Within DFT-PBEsol, CsNaPbF6 (P312) (remark: without LO-TO splitting) is found to have a highest optical phonon frequency at Γ of 483 cm^-1.
Within MACE-MPA-0 (machine-learned potential), CrGe (chromium germanide) (P2_13, No. 198) (remark: without LO-TO splitting) is found to have a highest optical phonon frequency at Γ of 254 cm^-1.
Within DFT (r2SCAN), LaKPo2 (P6_3/mmc, No. 194) (remark: without LO-TO splitting) is found to have a highest optical phonon frequency at Γ of 138 cm^-1.
Within DFT-PBEsol, Ti2Nb2N3 (titanium niobium nitride) (C2/m, No. 12) (remark: without LO-TO splitting) is found to have a highest optical phonon frequency at Γ of 620 cm^-1.